Simulation summary

We ran EAM (force field) on Au2CoNi3Pd (space group Imm2) and found that its enthalpy of mixing ΔH_mix from the Imm2 end members CoPd3Ni3 and CoAu3Ni3 is -15.48 meV/atom.